TaNbCN (P3̄m1, no. 164), on the lattice of TaMoCN by r²SCAN => electrical resistivity at 300 K 46.6 μΩ-cm
Fr₂TlInCl₆ (Fm3̄m, no. 225) by PET-MAD-S 1.6+D3(BJ) (machine-learned potential) => isotropic aggregate VP 2.633 km s⁻¹, polycrystalline transverse sound velocity 1.300 km s⁻¹, ΘD (elastic) 135.1 K
Ni₂Ga₂Al (P3̄m1, no. 164), -1% biaxial strain in the (0001) plane by r²SCAN => lattice parameter along the a axis 3.974 Å, cell parameter along the c axis 4.856 Å, ρ_calc 7.095 g/cm^3, mean NN distance 2.409 Å, distance from gallium to the closest atom in its first coordination shell 2.427 Å, longest Ga–X distance (X = first-shell neighbor) 2.875 Å
TiTaRe₂Mo₄ (R3̄m, no. 166) by PET-MAD-S 1.6 (machine-learned potential) (remark: without LO-TO splitting) => maximum zone-center phonon frequency (no LO-TO splitting) 263 cm-1
Co₂PdSi₂ (P4/mbm, no. 127) by r2SCAN+rVV10 => ΔHf -0.44 eV per atom
AlB2-type chromium diboride, +0.75% biaxial strain in the (11-20) plane by GGA-PBEsol (remark: without LO-TO splitting) => maximum zone-center phonon frequency (no LO-TO splitting) 949 cm-1
TaW2C2 (C2/m) by GGA-PBEsol => mean atomic volume 11.8 A^3/atom
GaAl₃N₃As (P3m1, no. 156), -0.8% biaxial strain in the (0001) plane by LDA => mean atomic volume 12.8 A^3/atom
RbFeO6Cl (P312) by MACE-MPA-0 (machine-learned potential) => shear modulus (VRH average) 19.04 GPa, Young's modulus (Voigt–Reuss–Hill average) 50.16 GPa, stiffness matrix element C11 96.22 GPa, stiffness matrix element C12 58.17 GPa, stiffness matrix element C13 6.16 GPa, stiffness matrix element C33 89.34 GPa
Sr₂Pt₃Sn (R3̄m, no. 166) by r²SCAN => computed energy gap 0.00 eV
Pb3ZnSTe2Se (Pm), -2.4% uniaxial strain along [001] by HSE03 => computed energy gap 1.06 eV
Ca6Pd2SbAu3 (Immm) by AM05 => computed energy gap 0.00 eV
In₂AlSb₃ (P3m1, no. 156), on the lattice of In2GaSb3 by GGA-PBEsol => lowest q = 0 optical phonon frequency ν_opt (minus sign if imaginary) 23.39 cm-1
CsK₃GaI₅ (P1, no. 1) by HSE06 => computed energy gap 3.83 eV
MgCu₂Zn₄ (I4/mmm, no. 139) by GGA-PBEsol (remark: without LO-TO splitting) => maximum zone-center phonon frequency (no LO-TO splitting) 273 cm-1
zinc-blende BeS (F-43m), at 4.5 GPa by GGA-PBEsol => static dielectric constant ε0 7.1
SrIr₂O₆ (P3̄1m, no. 162), +1.8% shear strain between [11-20] and [1-100] by r²SCAN (remark: doubtful) => strain energy 0.572 meV/atom, τ 0.731 GPa
W₃IrPt₂ (P4/mmm, no. 123) by GGA-PBEsol (remark: without LO-TO splitting) => maximum zone-center phonon frequency (no LO-TO splitting) 189 cm-1
ordered CaAuAs₀.₅P₀.₅ (P3m1, no. 156), +5.4% shear strain between [0001] and [11-20] by GGA-PBEsol (remark: without LO-TO splitting) => maximum zone-center phonon frequency (no LO-TO splitting) 228 cm-1
Au₃In (P4/mmm, no. 123) by LDA (remark: without LO-TO splitting) => maximum zone-center phonon frequency (no LO-TO splitting) 174 cm-1
Fe₃Ni₂ (C2/m, no. 12) by r²SCAN => mean atomic volume 11.3 A^3/atom
TiZrTaSe₆ (P3m1, no. 156), +0.75% biaxial strain in the (0001) plane by HSE12 => electronic DOS in a window of about ±0.2 eV centered on the Fermi energy 0.274 states/eV per atom
InGa3P3Sb (P3m1), +1.6% biaxial strain in the (11-20) plane by AM05 => strain energy 4.734 meV/atom, mean biaxial stress (tension positive) 2.147 GPa
IrRh₃ (I4/mmm, no. 139) by r²SCAN => ΔHf -0.02 eV per atom
GaAl2N3 (P63mc), at 4 GPa by PET-OMat-S (machine-learned potential) => mean atomic volume 10.8 A^3/atom
Zr₂PtS₆ (P3̄m1, no. 164) by MN15 => computed energy gap 2.89 eV
ordered W₀.₂₅Mo₀.₇₅N (P3m1, no. 156) by HSE06 (remark: without LO-TO splitting) => maximum zone-center phonon frequency (no LO-TO splitting) 755 cm-1
HfZr₂TaN₄ (P3m1, no. 156) by GGA-PBEsol => electronic DOS in a window of about ±0.2 eV centered on the Fermi energy 0.341 states/eV per atom, shear modulus (VRH average) 167.5 GPa, Young's modulus (Voigt–Reuss–Hill average) 421.2 GPa, stiffness matrix element C11 541.3 GPa, stiffness matrix element C12 156.4 GPa, stiffness matrix element C13 163.9 GPa
Na₂ZnSnSe₄ (I4̄2m, no. 121) by GGA-PBEsol => stiffness matrix element C33 56.33 GPa, stiffness matrix element C44 0.52 GPa, largest normal-mode wavenumber at the simulation cell's Brillouin-zone center 239.1 cm-1, ν (Hill average) 0.429
Y₃CuO₆ (P2/m, no. 10) by AM05 => ΔHf -2.82 eV per atom
RuCoGa2 (P4/mmm) by PET-OMat-S (machine-learned potential) => shear modulus (VRH average) 85.36 GPa, Young's modulus (Voigt–Reuss–Hill average) 221.5 GPa, stiffness matrix element C11 295.9 GPa, stiffness matrix element C12 110.9 GPa, stiffness matrix element C13 137.9 GPa, stiffness matrix element C33 275.9 GPa
MgCuZn2Se4 (I-42m) by HSE06 => mean atomic volume 23.3 A^3/atom